At the LDA+SOC level, UCuGe (space group P-6m2) shows a net magnetic moment μ of 0.53 μB/atom. At the optB86b-vdW level, the (110) surface of MnAl (space group Pm-3m) (14.4 Å film) shows a net magnetic moment μ of 1.25 μB/atom. At the HSE06 level, FeCr2Se4(010) surface (space group C2/m) (d_slab = 9.0 Å) shows a net magnetic moment μ of 1.43 μB/atom. According to r2SCAN, the (11-20) surface of LaFe2Si (space group R3m) (5.9 Å film) has a net magnetic moment μ of 1.05 μB/atom. At the PBEsol level, ThCr2Si2-type TbFe2Ge2(100) surface (d_slab = 7.9 Å) shows a net magnetic moment μ of 1.74 μB/atom. According to PBEsol, NiCo2Pt (space group P3m1) has a net magnetic moment μ of 1.09 μB/atom. At the PBEsol level, DyCuOSe(100) surface (space group P4/nmm) (d_slab = 3.8 Å) (remark: not the ground state) shows a net magnetic moment μ of 1.22 μB/atom. According to r²SCAN+D3(BJ)-ATM, the (11-20) surface of V3PO7 (space group R3m) (4.0 Å film) has a net magnetic moment μ of 0.55 μB/atom. At the PBEsol level, TaVGe (space group P-62m) shows a net magnetic moment μ of 0.33 μB/atom. According to r2SCAN, W6Fe7 μ phase(10-11) surface (d_slab = 8.0 Å) has a net magnetic moment μ of 1.36 μB/atom. At the r2SCAN level, MgTbNi (space group Cmcm) shows a net magnetic moment μ of 2.11 μB/atom. At the rMS-RPBEl level, Ti3Pd2 (space group P4/mmm) shows a net magnetic moment μ of 0.20 μB/atom. At the r2SCAN level, Fe3Co2Pt4 (space group C2/m) shows a net magnetic moment μ of 1.59 μB/atom. At the PBEsol level, Co2Pt3Cu (space group P4/mmm) shows a net magnetic moment μ of 0.79 μB/atom. In the lab, MnNi3 (Cu3Au type, Pm-3m) shows a saturation moment per atom of 1.1 μB (0 K, ordered state). At the PBEsol level, MnNi3 (space group I4/mmm) (remark: not the ground state; doubtful) shows a net magnetic moment μ of 1.04 μB/atom. At the PBEsol level, BaScIrO6(11-20) surface (space group P312) (d_slab = 8.0 Å) shows a net magnetic moment μ of 0.08 μB/atom. At the PBEsol level, Co2Ag2Cu(11-20) surface (space group R3m) (d_slab = 6.6 Å) shows a net magnetic moment μ of 0.69 μB/atom. According to WC, Sc6MnZnN2 (space group R32) has a net magnetic moment μ of 0.33 μB/atom. According to HISS, CoAu2AgIn (space group P3m1) has a net magnetic moment μ of 0.40 μB/atom. At the PBEsol+SOC level, the (100) surface of UAsTe (space group P4/nmm) (6.1 Å film) shows a net magnetic moment μ of 0.67 μB/atom. At the r2SCAN level, BaMnFeP2(100) surface (space group I-4m2) (d_slab = 7.6 Å) shows a net magnetic moment μ of 0.95 μB/atom. According to PBEsol+SOC, Ru2CoNi3 (space group P3m1) has a net magnetic moment μ of 0.48 μB/atom. At the r2SCAN level, Ni5Cu(110) surface (space group P4/mmm) (d_slab = 6.9 Å) shows a net magnetic moment μ of 0.63 μB/atom. At the PBEsol level, GdBi (space group Fm-3m) shows a net magnetic moment μ of 3.49 μB/atom.